DFT results

| Compound | Symmetry | Method | Spin splitting ΔEVB [meV] | VB spin-splitting coefficient α [eV Å] | Conduction-band spin splitting [meV] | Conduction-band spin-splitting coefficient α [eV Å] |
|---|---|---|---|---|---|---|
| Pd2OCl2 | I41/amd | r²SCAN + SOC | 0.00 | 0.00 | 0.00 | 0.00 |
| AcCsGeO4 | P21/m | r²SCAN + SOC | 0.00 | 0.00 | 0.00 | 0.00 |